Calculated properties

Task: estimate the r2SCAN+rVV10 result for the reaction SiHCl3(g) → SiCl3* + H* (dissociative adsorption) at two neighbouring atoms of a step's edge (bare Si and bare Si) on otherwise H-covered Si(001)-2×1 with unrebonded SB steps (4.73 nm² cell) (remark: this method missed its lab check on barriers; a spin crossing wasn't calculated; its electronic state is in doubt).
Answer: barrier height referenced to the adsorbed state 0.50 eV, transition-state energy relative to the separated reactants 0.12 eV, energy barrier of the reverse step 2.31 eV and maximum uphill energy along the reaction pathway, from any state to any later one 0.50 eV

Task: estimate the rev-vdW-DF2//r2SCAN+rVV10 result for the reaction O-H* + SiMe3(OMe) + H2O → O-SiMe3* + MeOH + H2O (first ligand exchange) on alpha-cristobalite SiO2 (101) surface, single silanol coverage 4.9 /nm² (1.63 nm² cell) (remark: r2SCAN+rVV10 missed its lab check on barriers).
Answer: barrier height referenced to the adsorbed state 1.47 eV, transition-state energy relative to the separated reactants 0.01 eV and Eb,rev referenced to the adsorbed products 1.42 eV